Computed values

Crystal; Symmetry; Theory; ΔE_mix vs. P-62m ZrO and P-62m HfO [meV per atom]
hafnium zirconium oxide (Hf5ZrO6); P-6, hexagonal; HSE06; -4.260